DFT-PBEsol run on cubic Rh₇FeMn₄Si₄ in P-43m, cubic (remark: doubtful: the cell and its end members may not have kept one structure) finished: formation energy referenced to the Fm-3m phases of MnFe₂Si and MnRh₂Si = 4.401 meV atom⁻¹